Crystal & Symmetry & System & Method & Remark & Δω$_{harm}$ (³²S → ³⁴S, defect S atom) [cm-1] \\
\hline
wurtzite GaN & P63mc & S on N's site next to Zn on Ga's site, charge 0, Cs symmetry, local vibrational mode: the highest of 3, mainly a stretch of Ga-S, in a phonon gap & r²SCAN & its lab check passed, but had no case like this & -9.3 \\